compound & space group & case & functional & DOS within ~0.2 eV of E$_{F}$ [states/eV per atom] \\
\hline
hexagonal Cu$_{3}$Rh$_{3}$Ir(0001) & No. 176 & film 10.8 angstroms in thickness & r²SCAN & 1.080 \\
hexagonal RhIrTa(10$\bar{1}$0) & No. 194 & film 3.8 angstroms in thickness & PBEsol & 0.794 \\